Simulation summary

[r2SCAN on HSE06 geometries] rock-salt magnesium oxide, nitrogen atom occupying an oxygen lattice site, charge +2, spin 1/2, about C2v symmetry, nucleus: Mg with 5 O at 2.01 to 2.11 Å and 1 N at 2.33 Å, 2.33 Å from the atom with the most spin, mean of 2 alike (remark: this charge is never the stable one; the isotropic part lacks core polarization): isotropic HFCC of magnesium-25 = -0.26 MHz, b(²⁵Mg) = (A∥ − a)/2 = -0.97 MHz
[DD-PBE0 on HSE06 geometries] low quartz (silica), magnesium atom occupying a silicon lattice site adjacent to a hydrogen interstitial defect, charge 0, spin 1/2, about C1 symmetry, nucleus: Mg with 4 O at 1.80 to 1.99 Å, part of the defect, 1.89 Å from the atom with the most spin (remark: the isotropic part lacks core polarization): isotropic HFCC of magnesium-25 = 5.84 MHz, b(²⁵Mg) = (A∥ − a)/2 = 0.12 MHz
[PBEsol on HSE06 geometries] bixbyite indium oxide, magnesium atom occupying an indium lattice site, charge 0, spin 1/2, on the In site with 6 O at a mean 2.19 Å, about C2 symmetry, nucleus: Mg with 6 O at 2.09 to 2.17 Å, part of the defect, 2.09 Å from the atom with the most spin (remark: a lower, rearranged state exists; the isotropic part lacks core polarization): isotropic HFCC of magnesium-25 = 3.10 MHz, b(²⁵Mg) = (A∥ − a)/2 = 0.18 MHz